First-principles data

We ran TPSS on a substitutional antimony impurity at the iridium site (SbIr) in pyrite iridium disulfide (x_Sb = 12.5%) and found that its density of states N(E) averaged over approximately EF ± 0.4 eV is 0.584 states/eV per atom.
We ran r2SCAN meta-GGA on the neutral ruthenium vacancy (VRu) in Ru2CaBa3O9 (P-3m1) (30-atom supercell) and found that its density of states N(E) averaged over approximately EF ± 0.4 eV is 0.619 states/eV per atom.
We ran DFT (PBE) on ZnIrHfCa (F-43m) and found that its density of states N(E) averaged over approximately EF ± 0.4 eV is 0.547 states/eV per atom.
When Cd2Be (C2/c) is calculated with WC, the density of states N(E) averaged over approximately EF ± 0.4 eV is 0.268 states/eV per atom.